According to r2SCAN+D3(BJ)+SOC, rhombohedral Mg₇Se₂Te₅ (space group R3m) (remark: doubtful: it includes the strain energy of another functional's geometry) has a ΔE_f of -1.1 eV per atom.
At the DFT (PBEsol) level, trigonal Zn₂Cu₃Sb (space group P-3m1) (remark: without LO-TO splitting) shows a highest Γ-point phonon frequency of 198 cm-1.
According to r2SCANh, tetragonal Ca₂K₂PAs (space group P4mm) has a theoretical E_g^dir of 2.583 eV.
At the hybrid DFT (HSE06) level, rhombohedral CdPt₂Ba (space group R-3m) shows a frequency of the lowest Γ-point optical mode (negative values denote imaginary frequencies) of 45.66 cm-1.
According to optB86b-vdW, Hf2Sn3S10 (space group P-3m1) has an electron effective mass m* of 0.53 m_e.
According to GFN1-xTB (tight binding), trigonal AlGa₅P₄As₂ (space group P3m1) (+1% [11-20] uniaxial strain) has a cell volume per atom of 24 A^3/atom.
At the hybrid DFT (HSE06) level, monoclinic GeCu₂O₄ (space group C2/c) (+2.4% uniaxial deformation along [100], cell otherwise fixed) shows a frequency of the lowest Γ-point optical mode (negative values denote imaginary frequencies) of 117.9 cm-1.
According to AM05, orthorhombic ZnPdZr₄ (space group Cmmm) has a DOS near E_F (about ±0.2 eV) of 0.628 states/eV per atom.
According to DFT (r2SCAN), monoclinic Zn₂SnRb₂Te₄ (space group C2/m) has a cell volume per atom of 35 A^3/atom.
At the DFT (r2SCAN) level, Ti6Al3CN2 (space group Cm) shows a DOS near E_F (about ±0.4 eV) of 0.442 states/eV per atom, a highest Γ-point phonon frequency of the simulation cell of 684.4 cm-1 and a mixing energy relative to Ti₂AlN and Ti₂AlC in the R3m structure of -9.706 meV atom⁻¹.
At the rVV10 level, MnPd2In (space group Fm-3m) shows a frequency of the lowest Γ-point optical mode (negative values denote imaginary frequencies) of 111.7 cm-1.
According to HSE06+D3(BJ), trigonal Zr₃SSe₅ (space group P3m1) (+1% (0001) biaxial strain) has a theoretical E_g^dir of 1.421 eV, an E_strained − E_unstrained of 2.180 meV atom⁻¹ and an average in-plane normal stress (+ tensile, − compressive) of 1.471 GPa.